{"compound": "Sc2Ge2S5", "space_group": "P-3m1", "system": "2D sheet, thickness 1 layer", "method": "rev-vdW-DF2", "E_f [eV atom⁻¹]": -1.24}